Compound  Case  Theory  Remark  Result
gas-phase reaction TiI4 + HCOOH → Ti(HCOO)I3 + HI  -  r2SCAN-D4//ωB97X-D3(BJ)  the same calculation in ωB97M-V missed its lab check on activation energies  activation enthalpy at 298 K (from separated reactants, singlet path) 21.4 kJ/mol
gas-phase reaction Y(NEtMe)3 + NH3 → Y(NH2)(NEtMe)2 + HNEtMe  -  ωB97M-V//PBE0-D3(BJ)  not checked against measurements; the saddle lies below the separated products; the reactants first form a complex; the barrier from the reactants' complex may be much higher  activation enthalpy at 298 K (one step, from separated reactants) -59.7 kJ/mol; Gibbs energy of activation at 298 K and 1 bar (one step, from separated reactants) -16 kJ/mol; Gibbs energy of activation at 500 K and 1 bar (one step, from separated reactants) 14 kJ/mol; Gibbs energy of activation at 700 K and 1 bar (one step, from separated reactants) 43 kJ/mol
the gas-phase reaction CH3CH2SH + cyclo[NHSiH2NHSiH2] → CH3CH2SSiH2NHSiH2NH2  second reactant: a molecular model of a silazane ring of two Si; surface modeled: silicon nitride  ωB97M-V//ωB97X-D3(BJ)  not checked against measurements; a structure keeps a stray imaginary mode  activation enthalpy at 298 K (from separated reactants, singlet path) 93.1 kJ/mol
the gas-phase addition MoO2Br2 + CH4 → Mo(CH3O)(OH)Br2  -  CCSD(T)//ωB97X-D3(BJ)  not checked against measurements; its basis overbinds saddles with such heavy atoms, so the barrier is probably too low  activation enthalpy at 298 K (from separated reactants, singlet path) 317.5 kJ/mol
gas-phase reaction Al(C2H5)Br2 → AlHBr2 + C2H4  -  optB88-vdW//PBE0-D3(BJ)  the same calculation in ωB97M-V missed its lab check on main-group barriers  activation enthalpy at 298 K (one step) 133.9 kJ/mol
gas-phase protolytic ligand exchange between MoCl5 and HN(CH3)2 forming Mo(N(CH3)2)Cl4 and HCl  -  ωB97M-V//ωB97X-D3(BJ)  this method missed its lab check on activation energies  activation enthalpy at 298 K (from separated reactants, doublet path) 15.7 kJ/mol
the gas-phase reaction Sc(acac)3 → Sc(acac)2(CH3) + CH3C(O)CHCO  acac: acetylacetonate  ωB97M-V  this method missed its lab check on main-group barriers; the saddle lies below the separated products; a bond opens before this saddle, over an unknown barrier  activation enthalpy at 298 K (one step) 304.2 kJ/mol; activation entropy at 298 K and 1 bar (one step) 16 J/(mol K)
gas-phase reaction W(OMe)6 + NH3 → W(NH2)(OMe)5 + MeOH  -  PBE0-D3(BJ)  not checked against measurements; the barrier from the reactants' complex may be much higher  activation enthalpy at 298 K (one step, from separated reactants) 81.8 kJ/mol; activation entropy at 298 K and 1 bar (one step, from separated reactants) -190 J/(mol K)
gas-phase reaction AlH(CH3)2 → Al(CH2)(CH3) + H2  -  optB88-vdW//PBE0-D3(BJ)  the same calculation in ωB97M-V missed its lab check on main-group barriers  activation enthalpy at 298 K (one step) 261.8 kJ/mol
gas-phase ligand-exchange reaction GaF3 + SiH2Cl2 → GaHF2 + SiHCl2F  -  PBE0-D3(BJ)//ωB97X-D3(BJ)  not checked against measurements  activation enthalpy at 298 K (from separated reactants, singlet path) 0.6 kJ/mol
gas-phase reaction Al(iBu)Cl2 → AlHCl2 + Me2C=CH2  -  PBE0-D3(BJ)  the same calculation in ωB97M-V missed its lab check; the saddle lies below the separated products  activation enthalpy at 298 K (one step) 111.4 kJ/mol; activation entropy at 298 K and 1 bar (one step) -25 J/(mol K)
addition reaction WOCl4 + N2H4 → W(NH2NH)(OH)Cl4 in the gas phase  -  CCSD(T)//ωB97X-D3(BJ)  not checked against measurements; its basis overbinds saddles with such heavy atoms, so the barrier is probably too low  activation enthalpy at 298 K (from separated reactants, singlet path) 35.6 kJ/mol
gas-phase reaction Zn(iPr)2 + HF → Zn(iPr)F + C3H8  -  r2SCAN-D4//PBE0-D3(BJ)  not checked against measurements; the barrier from the reactants' complex may be much higher  activation enthalpy at 298 K (one step, from separated reactants) 14.7 kJ/mol
gas-phase reaction SiH2(NMe2)2 + H2O → SiH2(NMe2)(OH) + HNMe2  -  PBE0-D3(BJ)  not checked against measurements; the barrier from the reactants' complex may be much higher  activation enthalpy at 298 K (one step, from separated reactants) 54.5 kJ/mol; activation entropy at 298 K and 1 bar (one step, from separated reactants) -161 J/(mol K)
gas-phase reaction SiCl3(CH2CH2CH3) + Si(OH)(OSiH3)3 → Si(OSiH3)3(OSiCl2(CH2CH2CH3)) + HCl  second reactant: a molecular model of a lone silanol; surface modeled: silica  PBE0-D3(BJ)//ωB97X-D3(BJ)  not checked against measurements; part of the path wasn't followed, so the barrier may be higher  activation enthalpy at 298 K (from separated reactants, singlet path) 44.1 kJ/mol
gas-phase ligand-exchange reaction HfF4 + Si2H6 → HfHF3 + SiH3SiH2F  -  PW6B95-D3(BJ)//ωB97X-D3(BJ)  not checked against measurements; the saddle lies below the separated products  activation enthalpy at 298 K (from separated reactants, singlet path) 80.3 kJ/mol